Computed values

At the MACE-MPA-0 (machine-learned potential) level, Pd2AuSbSn (P3m1, No. 156) shows a wavenumber of the lowest-lying optical phonon at the Brillouin zone centre (negative if imaginary) of 47.87 cm⁻¹. At the HSE12s level, L12 Ni3Ge (Pm-3m, No. 221) shows a wavenumber of the lowest-lying optical phonon at the Brillouin zone centre (negative if imaginary) of 156.0 cm⁻¹. According to PBEsol, Zr2MoAu (Fm-3m, No. 225) (biaxial ε∥ = +2%, (001) plane) has a wavenumber of the lowest-lying optical phonon at the Brillouin zone centre (negative if imaginary) of 117.9 cm⁻¹. According to SevenNet-0 (machine-learned potential), hexagonal NbSi2 has a wavenumber of the lowest-lying optical phonon at the Brillouin zone centre (negative if imaginary) of 104.8 cm⁻¹. According to SevenNet-0 (machine-learned potential), Ce2AuZnSi2 (P-6m2, No. 187) has a wavenumber of the lowest-lying optical phonon at the Brillouin zone centre (negative if imaginary) of 65.20 cm⁻¹. According to PBEsol, chalcostibite CuSbS2 (biaxial ε∥ = -1.6%, (001) plane) has a wavenumber of the lowest-lying optical phonon at the Brillouin zone centre (negative if imaginary) of 30.07 cm⁻¹. According to PBEsol, In2AlP2As (P3m1) (-1.5% biaxial strain in the (0001) plane) has a wavenumber of the lowest-lying optical phonon at the Brillouin zone centre (negative if imaginary) of 45.81 cm⁻¹, a direction-averaged lattice contribution to the thermal conductivity at 300 K of 30.65 W/m-K, a phonon thermal conductivity κph in the plane normal to c at 300 K of 32.83 W/m-K, a c-axis κ_lat at 300 K of 26.27 W/m-K and a Tr(κL)/3 at 300 K with zero isotopic mass variance of 30.74 W/m-K. At the PET-MAD-S 1.6 (machine-learned potential) level, La2Y2PSbBi2 (P2/m, No. 10) shows a wavenumber of the lowest-lying optical phonon at the Brillouin zone centre (negative if imaginary) of 53.74 cm⁻¹.